{"compound": "tetragonal Rh4ZnGe2", "space_group": "No. 123", "method": "WC", "electronic density of states near the Fermi level (within about 0.4 eV) [states/eV per atom]": 0.370}
{"compound": "Na3VBr6", "space_group": "C2", "system": "neutral Na vacancy (site 2 of 3), 30-atom cell", "method": "HLE17", "total magnetic moment per cell [μ_B]": 5, "maximum local spin moment [μ_B]": 1.956}
{"compound": "trigonal CuZnAs(0001)", "space_group": "No. 164", "system": "film thickness 14.4 Å", "method": "HSE", "electronic density of states near the Fermi level (within about 0.2 eV) [states/eV per atom]": 0.318}
{"compound": "cubic ScHfMo4", "space_group": "No. 216", "system": "Nb_Mo center, substitution level 1/16", "method": "r²SCAN+SOC", "electronic density of states near the Fermi level (within about 0.4 eV) [states/eV per atom]": 0.846}
{"compound": "monoclinic NbW4(110)", "space_group": "No. 12", "system": "film thickness 8.5 Å", "method": "HSE", "theoretical bandgap [eV]": 0.0}
{"compound": "ZB indium phosphide(110)", "system": "film thickness 18.7 Å", "method": "DFT-LDA", "remark": "doubtful: it includes the strain energy of another functional's geometry", "surface formation energy [J/m2]": 0.8, "experiment": "surface energy 0.86 J/m² (single crystal, (110) face, indentation bend fracture)"}
{"compound": "orthorhombic MgPt3O6", "space_group": "No. 65", "system": "Be_Mg center, substitution level 1/4", "method": "AM05", "remark": "doubtful: it includes the strain energy of another functional's geometry", "substitutional energy [eV]": 2.2}
{"compound": "tetragonal Ti4PdAu", "space_group": "No. 123", "method": "PET-OMat-S (machine-learned potential)", "bulk modulus K [GPa]": 131}
{"compound": "tetragonal Ru2Co2Cu4Al7Cd", "space_group": "No. 107", "system": "closely spaced impurity pair", "method": "GGA-PBEsol", "remark": "doubtful: the reference from which the result counts may be unsound", "pair binding energy (negative = bound) [eV]": -1.073}
{"compound": "Ti4TaAl5", "space_group": "P4/mmm", "system": "(110) surface, 5.9 Å film", "method": "HSE", "theoretical bandgap [eV]": 0.0}
{"compound": "tetragonal ZrNi4P2", "space_group": "No. 136", "system": "Hf_Zr center, substitution level 1/4", "method": "r²SCAN+SOC", "remark": "doubtful: the average over energy may be far from the value at the Fermi level itself, and can even change the other way", "electronic density of states near the Fermi level (within about 0.4 eV) [states/eV per atom]": 0.671}
{"compound": "tetragonal SrMg6Al2", "space_group": "No. 123", "system": "V_Mg^{0} center (site 1 of 3), 72-site supercell, all Δμ = 0 relative to the elemental phases", "method": "HSE", "remark": "doubtful: it includes the strain energy of another functional's geometry", "E_form [eV]": 0.9}